First-principles data

[r2SCAN with HSE06 band edges] tristrontium tungstate (P2₁/c), fluorine-for-oxygen substitution, Wyckoff position 4e at (0.27, 0.74, 0.44) (remark: further charges may be stable): emission width at 300 K (hole capture at charge 0) = 0.69 eV
[r2SCAN with HSE06 band edges] hafnium oxide (Pca2₁), cadmium-for-hafnium substitution (remark: further charges may be stable): emission width at 300 K (electron capture at charge -1) = 0.62 eV
[r2SCAN with HSE06 band edges] MgZn4S5 (P3m1), Zn vacancy, site 1b at 1/3 2/3 0.7: emission width at 300 K (electron capture at charge -1) = 0.36 eV
[HSE06] Al₇BN₈ (Cm), vanadium-for-aluminum substitution, Wyckoff position 4b at (0.34, 0.24, 0.17): emission width at 300 K (electron capture at charge +1) = 0.69 eV
[HSE06] Lu2O3 (Ia-3), Cl on O's site: emission width at 300 K (hole capture at charge 0) = 0.67 eV
[r2SCAN+rVV10 with HSE06 band edges] kermesite (Sb2OS2) (P-1), N on O's site, site 2i at 0.07 0.91 0.07: emission width at 300 K (electron capture at charge 0) = 0.32 eV
[r2SCAN with HSE06 band edges] monoclinic barium orthotitanate, nitrogen-for-oxygen substitution, Wyckoff position 4e at (0.28, 0.01, 0.57) (remark: further charges may be stable): emission width at 300 K (electron capture at charge 0) = 0.64 eV
[r2SCAN with HSE06 band edges] Sr₂ZrO₄ (Pbam), lithium-for-strontium substitution: emission width at 300 K (electron capture at charge 0) = 0.69 eV